Computed values

Q: What does PET-OMat-S (machine-learned potential) give for Au6CSi2 [P-62m]?
A: The lowest optical phonon at the zone centre (negative if imaginary) is -40.71 cm⁻¹.

Task: estimate the PBE result for MnPtNi2 [Pmmm, no. 47] (+1% axial strain in the [001] direction).
Answer: longest distance from Mn to its first shell of neighbours 2.696 Å and mean transverse strain -0.337 %

Q: What does PBE give for Ge2HfSnO6 [P4/mmm]?
A: The lowest optical phonon at the zone centre (negative if imaginary) is -225.8 cm⁻¹.

Task: estimate the HSE06@PBE result for BaSnZr2O6 [Pmm2, no. 25] (-1.2% (010) biaxial strain).
Answer: calculated band gap 4.13 eV

Task: estimate the GW (G0W0@PBE) result for ordered CsCl0.8I0.2 [P4/mmm, no. 123].
Answer: calculated band gap 6.32 eV

Q: What does PBE give for CrFeNi2P2 [P-62m, no. 189]?
A: The calculated band gap is 0.00 eV.

Task: estimate the PBE result for Cs2InBiBrCl5 [I4mm, no. 107] (-2.25% axial strain in the [001] direction).
Answer: calculated smallest direct gap 1.276 eV

Task: estimate the PET-OMat-S (machine-learned potential) result for ScInAlGaN4 [P2/m, no. 10].
Answer: formation energy -0.66 eV/atom

Q: What does RPBE give for rock-salt TiN [Fm-3m]?
A: The density of states within about 0.2 eV of the Fermi level is 0.442 states/eV per atom and the mean Fermi velocity is 6.799 10⁵ m/s.

Q: What does PBE give for MnFePtNi [Pmmm, no. 47]?
A: The volume is 13.1 Å³/atom.

Q: What does LDA give for In3Ga2Al2P7 [R3m, no. 160] (+1.2% (10-10) biaxial strain)?
A: The hole mass (harmonic mean over directions) is 0.210 m_e, the energy relative to the unstrained cell is 2.940 meV/atom and the mean in-plane stress, positive in tension is 1.819 GPa.

Task: estimate the PBE+D3(BJ) result for BAlPSb [R3m] (at 4 GPa).
Answer: volume 16.9 Å³/atom

Task: estimate the GW (G0W0@PBEsol) result for antifluorite rubidium sulfide [Fm-3m, no. 225].
Answer: calculated band gap 3.59 eV

Task: estimate the PBEsol result for Cd2ZnSeTe2 [P3m1, no. 156] (+0.75% (0001) biaxial strain).
Answer: volume 30.4 Å³/atom

Task: estimate the GW (G0W0@PBE) result for cubic cesium lead bromide [Pm-3m, no. 221] (under uniaxial strain of +2% in the [110] direction, other dimensions fixed).
Answer: calculated band gap 2.46 eV

Task: estimate the PET-OMat-S (machine-learned potential) result for Mg3SnSe2Te2 [Pmmm, no. 47].
Answer: formation energy -0.79 eV/atom

Q: What does PBE+U give for EuCo3Si2 [Imma]?
A: The volume is 14.2 Å³/atom.

Q: What does PBEsol give for GeSiN2O [P2_1, no. 4] (+1.5% (010) biaxial strain)?
A: The volume is 13.2 Å³/atom.

Q: What does r2SCAN give for W2Co2CS [Pmn2_1, no. 31] (remark: doubtful: it includes the strain energy of another functional's geometry)?
A: The formation energy is 0.24 eV/atom.

Q: What does PBEsol give for CdZnGe2O6 [R3, no. 146]?
A: The shear modulus (Hill average) is 51.55 GPa, the Young's modulus (Hill average) is 139.3 GPa, the elastic constant C11 is 322.3 GPa, the elastic constant C12 is 146.5 GPa and the elastic constant C13 is 82.38 GPa.

Q: What does r2SCAN give for ordered CoGe0.25Si0.75 [R3, no. 146] (-1.5% (0001) biaxial strain)?
A: The volume is 10.7 Å³/atom.

Q: What does HSE03 give for a sheet of In3GaS4 (remark: doubtful)?
A: The ionization energy is 6.84 eV.

Q: What does LAK give for PbCaZr2O6 [P4/mmm, no. 123] (remark: doubtful)?
A: The hole mass (harmonic mean over directions) is 1.855 m_e.

Q: What does PBEsol give for ordered AlAs0.5Sb0.5 [P3m1, no. 156]?
A: The calculated smallest direct gap is 0.330 eV.